non-crystalline SiO₂ carrying 4.1 OH per nm² of surface, surface O atom (bonded to Si; accepting an H bond from N, accepting an H bond from O; 0.1 Å below the adsorbate-free surface's top heavy atom) beside reacted NEt3 (turned into C6H16N (with H from the slab, with no bond to the surface)), adsorbed at an areal density of 0.69/nm² | HSE06 ΔSCF on r²SCAN+rVV10 geometries (remark: its lab check passed, but had no case like this; one small patch, and a learned potential made the glass; the surface is metastable, as it has a lower form; other products may be lower) | O 1s binding energy (referenced to the vacuum level of the adsorbate-free surface, calibrated to one measured line) 535.82 eV | ΔEB(O 1s) relative to the substrate line -2.35 eV
O(2×2)/Ru(0001) surface with hcp-site O at 1/4 ML coverage, O atom (bonded to C, and to Ru of the surface; accepting an H bond from O) of intact adsorbed acetylacetone (enol), adsorbed at an areal density of 0.99/nm² | r²SCAN ΔSCF on r²SCAN+rVV10 geometries (remark: its lab check passed, but had no case like this) | Fermi-referenced O 1s XPS binding energy calibrated to a single measured peak 531.51 eV
monoclinic HfO2(010) between W(110) electrodes with 5.6 more O per nm², O atom (bonded to 2 Hf at 2.02 to 2.05 Å and 1 W at 2.05 Å; 1.9 Å into the monoclinic HfO2(010) from the electrode's outer plane) in a stack | r²SCAN ΔSCF (remark: atoms' shifts narrowly missed their lab check; one small model of the interface; the oxide's binding energies are probably too high) | XPS binding energy of O 1s with respect to the Fermi level, calibrated to a single experimental line 530.80 eV
pair of Pt(111) electrodes separated by amorphous SiO₂, O atom (bonded to 2 Si at 1.61 Å with an angle of 144°; 5.1 Å into the amorphous SiO2 from the electrode's outer plane) in a stack | PBEsol ΔSCF on r²SCAN geometries (remark: atoms' shifts narrowly missed their lab check; one small model of the interface; the stack has a lower, rebuilt form; the oxide's binding energies are probably too high) | XPS binding energy of O 1s with respect to the Fermi level, calibrated to a single experimental line 532.24 eV